Calculated properties

Compound & System & Method & Remark & Estimated outward translational kinetic energy of emitted OH far from the surface, given a recoil of 5.342 eV [eV] & Estimated outward translational kinetic energy of emitted OH far from the surface, given a recoil of 7.161 eV [eV] \\
\hline
amorphous InGaZnO$_{4}$ with surface OH, after rearrangement & recoil ejection of OH from the surface, center-of-mass impulse on OH along the outward normal, with its O atom 0.61 Å below the highest atom and 2 O-Zn bonds to the substrate, cell area 1.16 nm², T = 0 K & r2SCAN molecular dynamics & not checked against measurements; a learned potential made the glass & 0.15 & 2.08 \\